Computed values

Crystal  Case  Functional  Result
first Si-N cleavage intermediate (silicon nitride cluster model Si(NH₂)₂F-NHSiH₃, etching species OH⁻, aqueous)  1 further explicit water, etchant at 1 mol/L, associative path; at this point: adduct  B3LYP-D4/C-PCM  d(Si–N) for the bond to the leaving group 1.765 Å; length of the new Si-O bond 1.773 Å; angle between the newly formed bond and the leaving-group bond 94 deg
third transition state in the aqueous cleavage of the Si-N bond of SiF3-NHSiH3 (a cluster model of silicon nitride) by acetic acid  3 further explicit waters, etchant at 1 mol/L, associative path; at this point: H transfer  B3LYP-D4/C-PCM  d(Si–N) for the bond to the leaving group 1.792 Å; magnitude of the imaginary wavenumber 952 cm^-1